DFT results

crystal, case, theory, remark, result
rutile TiO2, "(101) film strained 25% of the way to the lattice of WO2, space group P1", r2SCAN+rVV10, not checked against measurements; its symmetry isn't settled, strain energy relative to the stress-free cell 10.4 meV per formula unit; mean in-plane stress (positive if tensile) 4.1 GPa; strain imposed on the film's plane through the basal lattice constant (positive if tensile) 1.65 %; strain imposed on the film's plane through lattice constant c (positive if tensile) -1.51 %
perovskite phase of BaSnO3, "(110) film at +2% biaxial strain, space group Cmmm", r2SCAN+rVV10, not checked against measurements, strain energy relative to the stress-free cell 55.6 meV per formula unit; mean in-plane stress (positive if tensile) 6.2 GPa
Be-doped rock-salt MgO (2 Be replacing Mg in 16 formula units), "one quasi-random cell, (001) film at +2% biaxial strain, space group P1", LDA, not checked against measurements, strain energy relative to the stress-free cell 11.7 meV per formula unit; mean in-plane stress (positive if tensile) 5.0 GPa
rutile-structured TiO2, "(101) film strained 25% of the way to the lattice of SnO2, space group P1", PBEsol, not checked against measurements; its symmetry isn't settled, strain energy relative to the stress-free cell 9.0 meV per formula unit; mean in-plane stress (positive if tensile) 3.7 GPa; strain imposed on the film's plane through the basal lattice constant (positive if tensile) 0.96 %; strain imposed on the film's plane through lattice constant c (positive if tensile) 2.32 %
rutile TiO2 with 2 Al for Ti and 1 O vacancy in 16 formula units, "lowest arrangement found, (110) film clamped to the lattice of IrO2, space group Cm", PBEsol, not checked against measurements; the rutile cell can't hold a distortion that may lower it; for one orientation of the dopants, strain energy relative to the stress-free cell 138.2 meV per formula unit; mean in-plane stress (positive if tensile) 7.9 GPa; strain imposed on the film's plane through the basal lattice constant (positive if tensile) -2.35 %; strain imposed on the film's plane through lattice constant c (positive if tensile) 7.56 %
TiO2 in the anatase structure, "(001) film at 0% biaxial strain, space group I41/amd", PBEsol, not checked against measurements, strain energy relative to the stress-free cell 0.0 meV per formula unit; mean in-plane stress (positive if tensile) 0.0 GPa
rutile-type TiO2 with 1 Al on the Ti sublattice and 1 F on the O sublattice per 8-formula-unit cell, "lowest arrangement found, (110) film at +2% biaxial strain, space group P1", r2SCAN+rVV10, not checked against measurements, strain energy relative to the stress-free cell 39.4 meV per formula unit; mean in-plane stress (positive if tensile) 8.9 GPa
Sr3Zr2O7 member of the Ruddlesden-Popper homologous series, "(001) film at -2% biaxial strain, space group Cmc21", r2SCAN+rVV10, not checked against measurements, strain energy relative to the stress-free cell 85.7 meV per formula unit; mean in-plane stress (positive if tensile) -3.7 GPa
rutile TiO2 supercell (8 formula units) containing 1 oxygen vacancy and 2 Y substituting for Ti, "lowest arrangement found, (110) film at +2% biaxial strain, space group Imm2", r2SCAN+rVV10, not checked against measurements; for one orientation of the dopants, strain energy relative to the stress-free cell 38.7 meV per formula unit; mean in-plane stress (positive if tensile) 8.6 GPa
perovskite phase of LaAlO3, "(001) film at 0% biaxial strain, space group P-1", LDA, not checked against measurements; its symmetry isn't settled, strain energy relative to the stress-free cell 0.4 meV per formula unit; mean in-plane stress (positive if tensile) 0.3 GPa
La/Al co-doped SrTiO3 perovskite (1 La replacing Sr and 1 Al replacing Ti per 4 f.u.), "lowest arrangement found, (001) film at -2% biaxial strain, space group P2", r2SCAN+rVV10, not checked against measurements; for one orientation of the dopants, strain energy relative to the stress-free cell 35.2 meV per formula unit; mean in-plane stress (positive if tensile) -6.0 GPa
TiO2 in the rutile structure with Hf occupying 1 of the Ti sites in 8 formula units, "(001) film at +2% biaxial strain, space group C2", r2SCAN+rVV10, not checked against measurements, strain energy relative to the stress-free cell 27.4 meV per formula unit; mean in-plane stress (positive if tensile) 6.3 GPa
perovskite SrTiO3 with 1 Zr for Ti in 4 formula units, "(001) film at -3% biaxial strain, space group P4", r2SCAN+rVV10, not checked against measurements; for one orientation of the dopants, strain energy relative to the stress-free cell 69.9 meV per formula unit; mean in-plane stress (positive if tensile) -7.9 GPa
rutile-structured TiO2, "(100) film strained 25% of the way to the lattice of RuO2, space group Pnnm", LDA, not checked against measurements, strain energy relative to the stress-free cell 6.9 meV per formula unit; mean in-plane stress (positive if tensile) 2.5 GPa; strain imposed on the film's plane through the basal lattice constant (positive if tensile) -0.67 %; strain imposed on the film's plane through lattice constant c (positive if tensile) 1.35 %
perovskite phase of BaZrO3, "(001) film at -2% biaxial strain, space group I4/mcm", PBEsol, not checked against measurements, strain energy relative to the stress-free cell 47.7 meV per formula unit; mean in-plane stress (positive if tensile) -5.8 GPa
perovskite cell of 4 SrTiO3 units with 1 of its strontium atoms replaced by barium, "(001) film clamped to the lattice of SrMoO3, space group Pmm2", PBEsol, not checked against measurements; for one orientation of the dopants; its symmetry isn't settled, strain energy relative to the stress-free cell 4.5 meV per formula unit; mean in-plane stress (positive if tensile) 1.6 GPa; imposed biaxial strain (positive if tensile) 0.85 %